DFT results

r2SCAN with HSE06 band edges gives the point defect Ge_Ga in cubic Ga7AlAs8 (F-43m) (alloy with ordered site occupancy, 4a crystallographic site with 4 adjacent arsenic atoms, 2.46 Å away on average, μ_i set to the energy per atom of each pure element) (remark: not checked against measurements) a formation energy with Fermi level in mid gap of 1.13 eV and a most stable charge with Fermi level in mid gap of 1 e.
rev-vdW-DF2 with HSE06 band edges predicts that As on Ta's site in Aurivillius-phase SrBi2Ta2O9 (Cmc21) (with the pure elements as reservoirs) (remark: not checked against measurements) has a formation energy with Fermi level in mid gap of 6.60 eV and a most stable charge with Fermi level in mid gap of 0.00 e.
r2SCAN+rVV10 with HSE06 band edges predicts that the point defect Mo_Mg in cubic Mg3CdTe4 (P-43m) (ordered structure, atoms exchanged with the bulk elements) (remark: not checked against measurements) has a formation energy with Fermi level in mid gap of 4.29 eV and a most stable charge with Fermi level in mid gap of 1 e.
r2SCAN with HSE06 band edges gives Fe on In's site in InAl3P4 (P-43m) (an ordered alloy, with the pure elements as reservoirs) (remark: not checked against measurements) a formation energy with Fermi level in mid gap of 1.32 eV and a most stable charge with Fermi level in mid gap of 0.00 e.